[r²SCAN] Cd4LaY [F-43m, no. 216], on the lattice of Mg4LaY: resistivity at 300 K = 69 μΩ cm
[rev-vdW-DF2] Sr2Ca2Bi2S [I4/mmm, no. 139]: volume = 34 Å³ per atom
[GGA-PBEsol] CuV2O6 [P-1, no. 2]: volume = 13 Å³ per atom
[PET-OMat-S (machine-learned potential)] Fe6ZnSi [P4/mmm, no. 123]: bulk modulus = 135 GPa
[LDA] ScCN2F [Cmcm, no. 63]: mean electron effective mass = 0.51 electron masses
[PET-OMat-S (machine-learned potential)] InAl4Sb5 [Imm2, no. 44] (remark: without LO-TO splitting): highest zone-center phonon frequency = 308 cm⁻¹
[HSE06] NaY2AgSe4 [P2/m]: computed band gap = 2.5 eV
[PET-OMAD-S (machine-learned potential)] VTaGe4 [C2/m, no. 12]: shear modulus (Hill average) = 97.94 GPa, Young's modulus (Hill average) = 239.7 GPa, Poisson's ratio (Hill average) = 0.224, longitudinal speed of sound in a polycrystal = 5.370 km/s, transverse speed of sound in a polycrystal = 3.203 km/s, elastic Debye temperature = 426.6 K
[r²SCAN+SOC] Al3B2P3N2 [R3m, no. 160] (remark: doubtful: it includes the strain energy of another functional's geometry): formation energy = -0.3 eV per atom
[SOGGA11] HfIrCu4 [F-43m, no. 216]: computed band gap = 0.0 eV
[GGA-PBEsol] Ni3CuAl4 [P4/mmm, no. 123]: volume = 12 Å³ per atom
[WC] RuRh2Pt [I-4m2, no. 119]: volume = 14 Å³ per atom
[r²SCAN] B3As2N [P3m1, no. 156] (remark: doubtful: it includes the strain energy of another functional's geometry): formation energy = 0.1 eV per atom
[PBEsol+DMFT] Ca2FeO3 [P-3m1, no. 164]: largest lasting moment of a d shell in the paramagnet = 3.874 μB, largest instantaneous moment of a d shell = 3.893 μB
[r²SCAN] SiGe4C [P3m1], at 6 GPa: density of states within about 0.2 eV of the Fermi level = 0.071 states/eV per atom
[r²SCAN] Ta3Au [Cmmm, no. 65]: electron-phonon coupling constant λ = 0.558, electrons' mean free path at 300 K = 5.145 nm